Calculations on AlB5N6 (Cm) (+2.4% biaxial strain in the (001) plane) with GFN1-xTB (tight binding) yield an electron band mass of 1.62 m_e.